Simulation summary

With PBE0-D3(BJ), we obtain for gaseous [W(OEt)5]2 (remark: a ground state's spin is unsure) a ΔES–T (E_singlet − E_triplet) of -21.5 kJ mol⁻¹.

With PW6B95-D3(BJ)//ωB97X-D3(BJ), we obtain for gaseous MoHI3 (remark: the singlet is spin-contaminated, so the true gap may be twice this) an ES − ET of 33.8 kJ mol⁻¹.

With r²SCAN-D4//ωB97X-D3(BJ), we obtain for gaseous Rh(SiH2Cl)Cl2 an ES − ET of 13.7 kJ mol⁻¹.

Calculations on gaseous WOCl2 with PW6B95-D3(BJ)//ωB97X-D3(BJ) (remark: the singlet is spin-contaminated, so the true gap may be twice this; strong spin-orbit coupling is left out) yield an ES − ET of 9.0 kJ mol⁻¹.

With r²SCAN-D4//ωB97X-D3(BJ), we obtain for gaseous RhCl(PF3) (remark: the singlet is spin-contaminated, so the true gap may be twice this) an ES − ET of 28.0 kJ mol⁻¹.

Calculations on gaseous W(OH)2Cl2 with PW6B95-D3(BJ)//ωB97X-D3(BJ) (remark: strong spin-orbit coupling is left out) yield an ES − ET of 23.8 kJ mol⁻¹.

With PBE0-D3(BJ)//ωB97X-D3(BJ), we obtain for gaseous NiO(CO)3 (remark: the singlet is spin-contaminated, so the true gap may be twice this; a species has a lower, rearranged form) an ES − ET of 37.6 kJ mol⁻¹.

Calculations on gaseous CoCp(CO)(py) (py: pyridine) with PBE0-D3(BJ) (remark: a ground state's spin is unsure) yield a ΔES–T (E_singlet − E_triplet) of 2.6 kJ mol⁻¹.

Calculations on gaseous Ir(CH3)Cl2 with PBE0-D3(BJ)//ωB97X-D3(BJ) (remark: the singlet is spin-contaminated, so the true gap may be twice this; strong spin-orbit coupling is left out) yield an ES − ET of 27.8 kJ mol⁻¹.

Calculations on gaseous Ru(C6H6) with ωB97M-V//ωB97X-V (remark: the singlet is spin-contaminated, so the true gap may be twice this) yield an ES − ET of 33.9 kJ mol⁻¹.

Calculations on gaseous Mo(OH)2I2 with PW6B95-D3(BJ)//ωB97X-D3(BJ) (remark: the singlet is spin-contaminated, so the true gap may be twice this) yield an ES − ET of 32.1 kJ mol⁻¹.

Calculations on gaseous Mo(NH2NH)Cl3 with ωB97M-V//ωB97X-D3(BJ) (remark: the singlet is spin-contaminated, so the true gap may be twice this) yield an ES − ET of 33.3 kJ mol⁻¹.

Calculations on gaseous MoH2(SiH3)Cp with PW6B95-D3(BJ)//ωB97X-D3(BJ) yield an ES − ET of 10.5 kJ mol⁻¹.

With PBE0-D3(BJ)//ωB97X-D3(BJ), we obtain for gaseous MoH(N(CH3)2)3 an ES − ET of 12.9 kJ mol⁻¹.

With PBE0-D3(BJ)//ωB97X-D3(BJ), we obtain for gaseous Mo(SiH3O)2F2 an ES − ET of 42.7 kJ mol⁻¹.

With ωB97M-V//ωB97X-D3(BJ), we obtain for gaseous Mo(CH3)Cl3 (remark: the singlet is spin-contaminated, so the true gap may be twice this) an ES − ET of 37.3 kJ mol⁻¹.